According to DFT-PBEsol, cubic Sn2HfZrO6 (space group Fm-3m, cubic) has a formation energy of -2.47 eV/atom.
According to WC, tetragonal FeCo2Ni (space group P4mm, tetragonal) has a net magnetic moment μ of 1.62 μB per atom.
At the WC level, tetragonal RuNiAl4 (space group I4/mmm, tetragonal) shows a mean density of states in a window of roughly ±0.2 eV centred on EF of 0.466 states/eV per atom.
According to PBE+D3(BJ), monoclinic BiSbS3 (space group C2, monoclinic) (remark: doubtful: it relaxed to a cell whose proportions differ from the given one's by over 8%) has an orientationally averaged effective hole mass (harmonic average) of 0.616 m₀.
According to PET-MAD-S 1.6+D3(BJ) (machine-learned potential), cubic Ca3NCl3 (space group Pm-3m, cubic) (1 GPa) has an atomic volume of 21.5 A^3/atom.
According to DFT-PBEsol, monoclinic W3MoSi8 (space group C2/m, monoclinic) has a distance from molybdenum to the closest atom in its first coordination shell of 2.603 angstrom and a maximum first-shell bond length around molybdenum of 2.615 angstrom.
According to r2SCAN+rVV10, trigonal GaAlPSb (space group P3m1, trigonal) ((0001) plane strained biaxially by +3%) has a calculated band-gap energy of 0.00 eV.
According to DFT (LDA), VS2 (space group P-3m1) has a mean density of states in a window of roughly ±0.2 eV centred on EF of 0.714 states/eV per atom and a ⟨vF⟩ of 3.240 10⁵ m/s.